DFT results

When DB_Si (Si2O back-bond configuration) with added Br near the HfO2/Si(001) interface (d = 0.5 Å into Si, interface 1: upper Si(001)/HfO2) is calculated with HISS (remark: one site in one model; the site was built around H, so may be tight; a lower structure may be missing; the passivant also bonds to other atoms; not checked against measurements), the Eb(Br) at constant q = 0 (vs. free Br atom, Eb > 0 means bound) is 2.99 eV, the dissociation energy to release a free Br atom with the Fermi level at the VBM of Si (positive if bound) is 2.57 eV, the energy required to remove Br as a free atom with EF at the center of the Si bandgap is 2.99 eV and the bromine binding energy referenced to the free atom for a Fermi level at the silicon conduction band edge (positive when bound) is 2.94 eV.